{"compound": "a-SiO₂ with an OH site density of 4.1 sites/nm²", "system": "reaction O-H* + Ru(EtCp)2 → O-Ru(EtCp)* + EtCpH (Ru(EtCp)2 = bis(ethylcyclopentadienyl)ruthenium) at a full inhibitor layer of butanoic acid (bound by nPrCOOH + OH* → C4H7O2* + H2O; 3.4 per nm²), less one molecule per cell,, lateral cell area 1.45 nm², under 10 Pa of gas", "method": "transition-state theory on rev-vdW-DF2//r2SCAN+rVV10", "remark": "not checked against measurements; an unconfirmed saddle; one patch of a glass that a learned potential made; the slab has a lower form; with estimated vibrations", "Arrhenius parameter Ea for the rate constant from the adsorbed state at 250 °C [eV]": 1.92, "log k (base 10, k in s⁻¹) for the surface reaction from the adsorbed state at 250 °C": -7.4, "log10(k_rev/s⁻¹) at 250 °C": 6.6, "log10 of the reaction probability per impingement at T = 250 °C": -19.9}